{"formula": "MnCdSSe", "sg": "R3m", "xc": "DFT (r2SCAN)", "calculated energy band gap [eV]": 0.41}
{"formula": "Sr2PtSeO6", "sg": "I4/m", "xc": "RPBE", "calculated energy band gap [eV]": 0.17}
{"formula": "CrVTaC", "sg": "P-3m1", "case": "at p = 6 GPa", "xc": "DFT (LDA)", "density of states within about 0.2 eV of the Fermi energy [states/eV per atom]": 0.701}
{"formula": "GaInO3", "sg": "C2/m", "xc": "DFT (PBEsol)", "remark": "doubtful", "hole effective mass (harmonic mean over directions) [m0]": 0.627}
{"formula": "Tl3Al3P3SbAs2", "sg": "P31m", "case": "at 4 GPa", "xc": "DFT (PBEsol)", "V/N [A^3/atom]": 24.3}
{"formula": "TiW3ZrC5", "sg": "R3m", "xc": "DFT (PBE)", "calculated energy band gap [eV]": 0.00}
{"formula": "rock-salt magnesium sulfide", "case": "+3.6% shear, axes [001] and [110]", "xc": "DFT (r2SCAN)", "⟨ε_∞⟩": 4.903, "static refractive index n(0) averaged over directions": 2.214, "experiment": "unstrained MgS (B1, Fm-3m): refractive index = 2.271 (at 589 nm); unstrained MgS (rock salt, Fm-3m): electronic permittivity = 5.1"}
{"formula": "HfZrBa2O6", "sg": "Fm-3m", "xc": "PBE0@PBE", "calculated minimum vertical band gap [eV]": 5.883}
{"formula": "Sn3GeO4", "sg": "Cm", "case": "at 2 GPa", "xc": "DFT (LDA)", "V/N [A^3/atom]": 15.3}
{"formula": "Co3Ru", "sg": "C2/m", "xc": "PET-OMat-S (machine-learned potential)", "lowest ω_opt(Γ) (< 0 if imaginary) [cm-1]": 114.7}
{"formula": "NbTaTl2O6", "sg": "P4/mmm", "case": "+3% strain along the [110] axis, no transverse cell relaxation", "xc": "DFT (PBE)", "remark": "doubtful: it includes the strain energy of another functional's geometry", "total energy per atom referenced to zero strain [meV/atom]": -2.656}
{"formula": "AgCuAl2", "sg": "P2/m", "case": "+2.4% biaxial strain in the (001) plane", "xc": "rev-vdW-DF2", "V/N [A^3/atom]": 15.5}
{"formula": "NiCoPd2O4", "sg": "C2/m", "xc": "PET-OMat-S (machine-learned potential)", "V/N [A^3/atom]": 10.9}
{"formula": "Pt3TeO6", "sg": "R3", "xc": "SCAN", "remark": "doubtful: the gap is so narrow that the bands may be crossed or inverted", "calculated energy band gap [eV]": 0.02}
{"formula": "PbZnPAs", "sg": "P3m1", "xc": "HSEsol", "calculated energy band gap [eV]": 0.00}
{"formula": "ZnFeTe2", "sg": "P-4m2", "xc": "rev-vdW-DF2", "remark": "doubtful", "density of states within about 0.4 eV of the Fermi energy [states/eV per atom]": 0.808}